| Crystal | Space group | System | Method | Remark | Result |
|---|---|---|---|---|---|
| orthorhombic Mg₃CdZn₂O₆ | C222 | neutral Mg self-interstitial, vs. pure elements, 24 atoms/cell | DFT-HSE06 | doubtful: it includes the strain energy of another functional's geometry | formation energy 2.89 eV |
| orthorhombic Cs₂GeAs₂ | Ibam | Te on the As site, 1 in every 12 substituted | DFT (LDA) | - | net spin moment of the cell 0.999 μB; largest spin moment on one atom 0.162 μB |
| tetragonal LaCoNiP₂ (100) surface | I4̄m2 | slab thickness = 7.6 Å | DFT-r2SCAN | - | density of states within about 0.2 eV of the Fermi level 0.539 states/eV per atom; spin polarisation near the Fermi level 15.82 %; largest spin moment on one atom 1.021 μB |
| Ti2Ni2GeSi | Pmc21 | (010) surface, 14.0 Å film | DFT-HSE06 | doubtful: it includes the strain energy of another functional's geometry | surface energy 2.59 J/m2 |
| monoclinic Lu₂S₃O | Cm | - | DFT-r2SCAN | - | hole mass (harmonic mean over directions) 0.987 m_e; shear modulus (Hill average) 34.41 GPa; Young's modulus (Hill average) 90.55 GPa; energy of mixing from LuO2 and LuS2 in the C2/m structure 118.8 meV/atom; Poisson's ratio (Hill average) 0.316; longitudinal speed of sound in a polycrystal 4.448 km/s |
| rhombohedral K₄ZnSb₂ (112̄0) surface | R3̄m | slab thickness = 8.9 Å | MACE-MPA-0 (machine-learned potential) | - | surface energy 0.25 J/m2 |
| orthorhombic Mn₆Ga₅Al | Cmmm | - | DFT-HSE06 | doubtful: it includes the strain energy of another functional's geometry | formation energy -0.03 eV/atom |
| rhombohedral In₅Sn (101̄0) surface | R32 | slab thickness = 8.2 Å | DFT-PBEsol | - | mean distance to the nearest neighbour 3.147 Å; distance between the film's outermost nuclei 6.697 Å; shortest distance between two atoms 3.030 Å |
| monoclinic Hf₃PTe₃ (010) surface | P2₁/m | slab thickness = 7.6 Å | vdW-DF-cx | doubtful | work function 4.04 eV |
| hexagonal CaCdPH (112̄0) surface | P6₃mc | slab thickness = 6.3 Å | r2SCAN+D3(BJ)-ATM | - | electron affinity 3.05 eV |
| hexagonal La₃Pt₂NiSn₃ (101̄0) surface | P6̄2m | slab thickness = 13.1 Å | DFT-HSE06 | - | calculated band gap 0.00 eV |
| Ti4SnC2P | P-6m2 | (11-20) surface, 7.9 Å film | PET-OMat-S (machine-learned potential) | - | surface energy 2.08 J/m2 |
| Ba2HfO4 | I4/mmm | (001) surface, 13.3 Å film | DFT-PBEsol | doubtful | calculated band gap 2.77 eV |
| CoPt2Ni | - | (100) film, about 9 Å thick ({110} on the underlying tetragonal axes), with Ru for the outermost Pt | DFT-HSE06 | - | net magnetic moment 1.37 μB/atom |
| hexagonal HfAuAl (112̄0) surface | P6₃/mmc | slab thickness = 4.4 Å | DFT-r2SCAN | - | work function 4.52 eV |
| monoclinic MgHf₂S₄ (001) surface | C2/m | slab thickness = 11.0 Å | DFT-HSE06 | - | work function 4.77 eV |